When monoclinic Mn2ScO4H [P2/c, monoclinic] is calculated with r2SCAN+rVV10, the formation energy is -2.36 eV atom⁻¹.